Computed values

Calculations on Si: the Si(001) surface with 6 O added, structure 3fc494 with PBEsol yield an energy relative to the starting structure of 1.56 eV.